Calculated properties

At the r2SCAN level, a 2D sheet of MgVI4 (P2/m, monoclinic) (2 layers) shows a magnetization M of 0.50 Bohr magnetons per atom.
According to r2SCAN, the (100) facet of V2IrTe6 (C2/m, monoclinic) (9.6 Å film) has a magnetization M of 0.39 Bohr magnetons per atom.
According to LDA, RbCo2Se2 (I4/mmm, tetragonal) has a magnetization M of 0.31 Bohr magnetons per atom.
According to LDA, the (110) surface of Ta2WMn (Fm-3m) (6.6 Å film) (remark: doubtful) has a magnetization M of 0.27 Bohr magnetons per atom.
At the r2SCAN level, Co8BC3 (C2/m, monoclinic) shows a magnetization M of 0.48 Bohr magnetons per atom.
According to WC, Mn3Pt (Pm-3m, cubic) has a magnetization M of 0.45 Bohr magnetons per atom.
At the PBEsol level, the (0001) facet of Co2Si3 (P-3m1, trigonal) (13.9 Å film) shows a magnetization M of 0.08 Bohr magnetons per atom.
At the HSE06 level, GdCuCd (P-62m) shows a magnetization M of 2.54 Bohr magnetons per atom.
At the r2SCAN level, the (110) surface of Fe2NiGa (F-43m) (8.0 Å film) shows a magnetization M of 1.47 Bohr magnetons per atom.
According to PBEsol, the (100) facet of Co2Cu5 (C2/m, monoclinic) (4.1 Å film) has a magnetization M of 0.51 Bohr magnetons per atom.
At the HSE06+D3 level, a 2D sheet of MnS6F2 (C2/m, monoclinic) (1 layer) (remark: not the ground state) shows a magnetization M of 0.56 Bohr magnetons per atom.
According to r2SCAN, the (010) facet of La2Mn2CGe2 (C2/m, monoclinic) (10.2 Å film) has a magnetization M of 1.00 Bohr magnetons per atom.